Simulation summary

- trigonal Ti<sub>3</sub>Mo<sub>3</sub>CN<sub>5</sub> [P3m1, #156]: AM05 (remark: doubtful: it includes the strain energy of another functional's geometry) energy of formation -1.14 eV per atom
- Li7VO6 [R3]: HSE06 computed band gap 3.17 eV
- tetragonal SrTiO<sub>3</sub> [P4mm, #99]: r2SCAN lowest optical phonon at the zone centre (negative if imaginary) -41.46 cm⁻¹
- orthorhombic InGaNSb [P222<sub>1</sub>, #17]: MACE-MPA-0 (machine-learned potential) (remark: doubtful: it relaxed to a cell whose proportions differ from the given one's by over 8%) lowest optical phonon at the zone centre (negative if imaginary) 26.16 cm⁻¹
- rhombohedral Ga<sub>2</sub>CS [R3m, #160], uniaxially strained by -2% along [0001]: r2SCAN+D3(BJ) volume 15.9 Å³ per atom
- Ge2Bi2Te5 [R3m], +1% biaxial strain in the (0001) plane: rev-vdW-DF2 strain normal to the (0001) plane -0.861 %
- VMo2Mn3C4 [Amm2]: PBE lattice constant a 3.493 Å, lattice constant b 7.285 Å, lattice constant c 7.324 Å
- rhombohedral HfMoCN [R3m, #160]: PBEsol energy of formation -0.89 eV per atom
- Re2S3Te [Imm2], on the lattice of W2S3Te: r2SCAN+rVV10 density of states within about 0.4 eV of the Fermi level 0.558 states/eV per atom
- cubic LuIn<sub>3</sub> [Pm-3m, #221]: SCAN density of states within about 0.2 eV of the Fermi level 0.405 states/eV per atom
- tetragonal LiCuBr<sub>2</sub> [P-4m2, #115], biaxial ε<sub>∥</sub> = -0.75%, (001) plane: PBE+D3(BJ) strain normal to the (001) plane 1.326 %
- MgNiFe4O8 [R3m]: PBEsol (remark: doubtful: the cells may be in different spin or electronic states, so their differences needn't come from the stated change) volume 9.5 Å³ per atom
- orthorhombic ordered Sn<sub>0.25</sub>Si<sub>0.75</sub>O<sub>2</sub> [Cmmm, #65], Cmm2 ordering: PBE lattice constant a 6.290 Å, lattice constant b 6.094 Å, lattice constant c 5.704 Å, density 5.028 g/cm³, mean distance to the nearest neighbour 1.821 Å
- trigonal ordered Hg<sub>0.5</sub>Zn<sub>0.5</sub>S [P3m1, #156]: Stillinger-Weber (force field) lowest optical phonon at the zone centre (negative if imaginary) 74.43 cm⁻¹
- Sc4In3N7 [R-3m], R-3m order with 14% unlike pairs: PBE hole mass (harmonic mean over directions) 0.426 m_e
- hcp Ag [P63/mmc]: PBE density of states within about 0.2 eV of the Fermi level 0.288 states/eV per atom, mean Fermi velocity 12.97 10⁵ m/s, shear modulus (Hill average) 29.46 GPa, Young's modulus (Hill average) 79.87 GPa, elastic constant C11 132.4 GPa, elastic constant C12 78.93 GPa [lab value: Ag (Fm-3m): Young's modulus 82.7 GPa (isotropic); Ag (fcc, Fm-3m): shear modulus 30.3 GPa]
- trigonal ordered Cd<sub>0.5</sub>Zn<sub>0.5</sub>O [P3m1, #156], biaxial ε<sub>∥</sub> = -1.5%, (0001) plane: HSE06 computed band gap 0.84 eV
- monoclinic ordered Hf<sub>0.2</sub>Zr<sub>0.8</sub>N [C2/m, #12], sheared by +4.5% between the [010] and [100] axes: PBE density of states within about 0.2 eV of the Fermi level 0.340 states/eV per atom, energy relative to the unstrained cell 14.99 meV/atom, shear stress 8.894 GPa
- Zr6PtGa2 [P-62m]: PBE density of states within about 0.2 eV of the Fermi level 1.071 states/eV per atom
- trigonal InGa<sub>4</sub>YN<sub>6</sub> [P3m1, #156], under biaxial strain of -1.5% in the (0001) plane, other dimensions fixed: GLLB-SC mean electron mass 0.19 electron masses
- orthorhombic NbMo<sub>3</sub>Se<sub>8</sub> [Pmm2, #25], uniaxially strained by +3% along [001]: PBE+D3(BJ) energy relative to the unstrained cell 8.561 meV/atom, uniaxial stress, positive in tension 4.645 GPa
- tetragonal CsPbI<sub>3</sub> [P4/mbm, #127]: PBEsol (remark: doubtful) energy relative to the Pm-3m structure -26.19 meV/atom
- MoSSe, sheet, +1.5% biaxial strain in its plane: PBEsol energy relative to the unstrained cell 6.002 meV/atom, mean in-plane stress, positive in tension 2.234 N/m
- orthorhombic Cr<sub>2</sub>PBr<sub>2</sub>I [Pmm2, #25], sheared by +4.5% between the [100] and [001] axes: LDA density of states within about 0.2 eV of the Fermi level 0.310 states/eV per atom, spin polarisation near the Fermi level 99.99 %, largest spin moment on one atom 3.588 μB